Computed values

rutile (TiO₂), (101) slab, 9.9 Å thin film by HSE03 => calculated E_g^dir 3.455 eV; vs experiment: bulk TiO2 (rutile, P42/mnm): smallest direct gap = 3.2 eV
PtO2 (P63mc), sheet, 4 layers by PBE+D3(BJ) (remark: doubtful) => IP 6.87 eV
In2Ga2SbP3 (Cmm2) by PBEsol+D3(BJ)-ATM (remark: doubtful: the gap is so narrow that the bands may be crossed or inverted) => calculated E_g 0.07 eV
WMoTe4 (P-6m2), Bi substituting for Te (next to 3 Mo), 25% Bi by DFT (LDA) => calculated highest occupied to lowest unoccupied eigenvalue gap 0.000 eV